Simulation summary

lithium peroxide(001) in Pnma, 9.2 Å thick by DFT (PBEsol) -> electron affinity 2.33 eV
chalcopyrite BCuS₂, tellurium-for-copper substitution, 1 out of 8 by DFT (r2SCAN) (remark: doubtful: the cells may differ in a second way, such as a distortion that only some of them made, so their differences needn't come from the stated change) -> mean dopant–neighbour distance over the 4 closest atoms 2.596 Å
Mo₂Nb₃Ru(010) in Cmmm, 6.7 Å thick by hybrid DFT (HSE06) -> electronic DOS in a window of about ±0.2 eV centered on the Fermi energy 0.711 states/eV per atom
GeInNa in F-43m, magnesium-for-sodium substitution, 1 out of 8 by DFT (LDA) (remark: doubtful: it includes the strain energy of another functional's geometry) -> substitution energy E_sub 0.44 eV
BaIn₂O₄ in I4₁/amd by DFT (r2SCAN) -> lattice parameter a 6.834 Å, c 9.670 Å
AgCaCuSi₂, (100) thin film, ≈8 Å thick, Ag → Cd substitution at the outermost Ag sites by DFT (PBEsol) -> electronic DOS in a window of about ±0.2 eV centered on the Fermi energy 0.350 states/eV per atom
CuLa₃O₆ in P2/m by DFT (PBEsol) -> isotropic aggregate VS 2.874 km/s, θD from the mean sound velocity 392.9 K
NbRu3 in I4/mmm, (100) surface, 3.8 Å film by optB88-vdW -> electronic DOS in a window of about ±0.2 eV centered on the Fermi energy 1.762 states/eV per atom
Al₅Ir in I4/mcm, neutral iridium-site vacancy, 48-atom host supercell by HSE03 -> electronic DOS in a window of about ±0.4 eV centered on the Fermi energy 0.276 states/eV per atom
Br₅Cs₂FRe(100) in I4mm, 3.7 Å thick by DFT (r2SCAN) (remark: not the ground state) -> largest local spin magnetic moment μ_spin 1.611 μB
Mn2Ga3 in P4/m, (100) surface, 9.0 Å film by DFT (PBEsol) -> surface energy γ 1.52 J m-2
Hf3Zr3C2P2 in Cm by DFT (r2SCAN) -> formation enthalpy -1.18 eV per atom
Si in P21/m, (010) surface, 3.8 Å film, hydrogen-capped by hybrid DFT (HSE06) -> calculated energy band gap 3.74 eV; vs lab value: bulk Si (phase not stated): band gap = 1.12 eV (298 K, indirect, bulk)
H₆HfK₂ in P-62m by DFT (PBEsol) -> mh* (harmonic average over directions) 2.561 m₀, VRH shear modulus G 24.98 GPa, Young's modulus (Voigt–Reuss–Hill average) 61.87 GPa, c11 70.22 GPa, c12 23.96 GPa
Cd₂HgS₂Te in Imm2, neutral sulfur-on-tellurium antisite defect, pure-element reservoirs, 30-atom supercell by BLYP (remark: doubtful: it includes the strain energy of another functional's geometry) -> E_form -0.64 eV
Cd₃HgMg₂Te₆ in P3m1, indium-for-mercury substitution, 1 out of 4 by DSH (remark: doubtful) -> calculated maximum gap around the Fermi energy 1.142 eV, cell spin magnetic moment 0.000 μB, largest local spin magnetic moment μ_spin 0.000 μB
Al₂AsIn₂P₃(11-20) in P3m1, 10.1 Å thick by DFT (r2SCAN) -> calculated energy band gap 1.90 eV
Ag3Cu2Al5 in Cm, neutral Ag-on-Al antisite (next to 5 Ag, 6 Al and 1 Cu), 30-atom cell by r²SCAN+SOC -> electronic DOS in a window of about ±0.4 eV centered on the Fermi energy 0.227 states/eV per atom
AgBa₄Ca(110) in P4/mmm, 8.7 Å thick by DFT (PBEsol) -> work function φ 2.37 eV
Ti5Nb3CN7 in Cm, Ta substituting for Nb (site 2 of 2), 1 in 6 by DFT (r2SCAN) -> substitution energy E_sub 0.01 eV
C₂N₂TaTi₃(11-20) in R-3m, 4.6 Å thick by rev-vdW-DF2 -> work function φ 4.05 eV
CInZr₂ in R-3m by hybrid DFT (HSE06) -> electronic DOS in a window of about ±0.4 eV centered on the Fermi energy 0.251 states/eV per atom
Fe₂Ni₅Pt₂, (100) thin film, ~12 Å thick, indexed on the ordered crystal's axes, outermost Ni replaced by Pd by HISS -> work function φ 4.96 eV
ZrNiSi in Pnma by MS-PBEl -> electronic DOS in a window of about ±0.4 eV centered on the Fermi energy 0.442 states/eV per atom